First-principles data

Compound	Space group	System	Functional	Remark	Result
AlGa3O10Si2	Pnn2	-	DFT (r2SCAN)	-	static ε_r 8.2
HfThBr8	I-4m2	-	DFT (r2SCAN)	-	heat of formation -1.83 eV per atom
calcium lanthanum silver arsenide CaLaAg2As2	P-3m1	-	DFT (r2SCAN)	-	volumetric mass density 6.507 g cm⁻³; mean nearest-neighbour distance 2.802 angstrom; lattice parameter a 4.465 angstrom; unit-cell parameter c 8.049 angstrom; average distance from the Ag site to its 3 nearest neighbors 2.579 angstrom
Pb4S3Te	C2/m	-	GW (G0W0 from r2SCAN)	-	calculated minimum vertical band gap 0.969 eV
indium gallium aluminum arsenide InGa2AlAs4	Pmm2	under biaxial strain of +1.6% in the (001) plane, other dimensions fixed	DFT (r2SCAN)	-	calculated minimum vertical band gap 0.755 eV
intermetallic YAlSn	P-6m2	-	hybrid DFT (HSE06)	-	volume 23.7 Å3/atom
titanium gallium nitride Ti2GaN	R-3m	under 5 GPa pressure	PET-OMAD-S (machine-learned potential)	-	min. optical phonon freq. at Γ (imag. as negative) 142.1 cm^-1
PbSe2Sn2Te	P3m1	-	PET-OMAD-S (machine-learned potential)	-	heat of formation -0.42 eV per atom
barium gold silicide Ba2Au3Si	Pmm2	-	BLYP	-	volume 29.9 Å3/atom
Ag2C3CuN3S3	Cm	+1.2% (001) biaxial strain	DFT (PBEsol)	-	volume 20.2 Å3/atom
CaZn	P4/mmm	on the lattice of EuZn	hybrid DFT (HSE06)	-	electronic DOS in a window of about ±0.4 eV centered on the Fermi energy 0.602 states/eV per atom; frequency of the highest optical mode at Γ in the computed cell 152.0 cm^-1
vanadium nickel silicide V2NiSi2	Immm	-	hybrid DFT (HSE06)	-	electronic DOS in a window of about ±0.2 eV centered on the Fermi energy 0.266 states/eV per atom
TaRhCoZn	I-4m2	-	DFT (PBEsol)	-	min. optical phonon freq. at Γ (imag. as negative) 141.0 cm^-1
Hf2Au3Zn	P4mm	-	DFT (PBEsol)	-	volume 17.7 Å3/atom
TaNb2Pt3	P4/mmm	-	MACE-MPA-0 (machine-learned potential)	without LO-TO splitting	highest phonon wavenumber at q = 0 (without LO–TO splitting) 204 cm^-1
magnesium cadmium mercury telluride MgCdHgTe3	Cm	-	DFT (PBEsol)	-	volume 34.0 Å3/atom